| Crystal | Symmetry | Functional | Remark | Formation energy [eV per atom] |
|---|---|---|---|---|
| AuCo₃ | Pm3̄m | PBE | - | 0.17 |
| Re₂SiGe | P2₁ | SevenNet-0 (machine-learned potential) | - | -0.11 |
| Ta₂LiNaO₆ | Cmmm | PBEsol | doubtful: it includes the strain energy of another functional's geometry | -2.65 |
| GaSc₄YN₆ | P2/m | MACE-MPA-0 (machine-learned potential) | - | -1.54 |